{"formula": "Ba₂Fe₃O₈", "sg": "P1̄, #2", "xc": "GW (G0W0 from r2SCAN)", "calculated bandgap energy [eV]": 1.9}
{"formula": "TlVO₂(SO₄)·3H₂O", "sg": "P2₁, #4", "xc": "r2SCAN", "distance between the nearest hydrogen and oxygen atoms [angstrom]": 0.97, "distance between the nearest sulfur and oxygen atoms [angstrom]": 1.45, "distance between the nearest vanadium and oxygen atoms [angstrom]": 1.61, "distance between the nearest thallium and oxygen atoms [angstrom]": 2.89}
{"formula": "Ba₃Au₃Al", "sg": "C2/m, #12", "xc": "r2SCAN", "distance between the nearest gold and aluminum atoms [angstrom]": 2.56, "distance between nearest gold atoms [angstrom]": 3.07, "distance between the nearest barium and gold atoms [angstrom]": 3.35}
{"formula": "Y8SiAs4S3", "sg": "R-3m", "xc": "r2SCAN", "calculated bandgap energy [eV]": 0.0}